fluorine as an impurity at the asymmetrical 52.2° (3 $\bar{4}$ 0)//(2 $\bar{1}$1 10) boundary (Σ = 75) in NiAl with the CsCl structure, lowest-energy configuration found, 3.25 solute atoms/nm² by RPBE (remark: not checked against measurements; the solute changed the boundary's structure; counted from an added atom in the bulk, though it's lower there on a host's site; a lower structure may exist) => segregation energy from an interstitial site in bulk NiAl (negative if bound) (mean per solute atom) -3.19 eV
interstitial F at the coincidence interface of NiAl(110) with two sheets of graphene, one solute atom per 1.04 nm², matched at 9:20 surface cells, rotated by 30°, graphene strained by 0.8% and -1.2% by RPBE+D4 (remark: not checked against measurements; an idealized interface, with no sites tried inside the graphene) => segregation energy at the most stable site, relative to an interstitial site in bulk NiAl (negative = favourable) -3.89 eV